{"compound": "CH2CH2CH2CH2CHCH ring adsorbed on Al/Ru-terminated RuAl(110)", "method": "rev-vdW-DF2", "minimum adsorbate–surface C–Ru distance [Å]": 2.26, "minimum adsorbate–surface H–Ru distance [Å]": 1.97, "d_max(C-C) within the adsorbate [Å]": 1.53, "d(C–H) in the adsorbate [Å]": 1.14}
{"compound": "CH3 adsorbed on the (10-15) face of ruthenium already covered with 1.8 cyclopentadienyl ligands per square nanometer", "system": "1.69 nm² cell", "method": "rev-vdW-DF2", "minimum adsorbate–surface C–Ru distance [Å]": 2.15, "minimum adsorbate–surface H–Ru distance [Å]": 2.00, "maximum C-H bond length within the adsorbate [Å]": 1.15}